Q: What does r2SCAN meta-GGA give for Rh16W7TeO48 (No. 69)?
A: The magnetic moment is 0.00 μB per atom.

Task: estimate the r2SCAN+rVV10 result for Mg2Ga2Te5 (No. 164).
Answer: magnetic moment 0.00 μB per atom

Q: What does r2SCAN meta-GGA give for Ti3VC4 (No. 65)?
A: The magnetic moment is 0.00 μB per atom.

Task: estimate the r2SCAN meta-GGA result for TaRu5Si4 (R-3m).
Answer: magnetic moment 0.00 μB per atom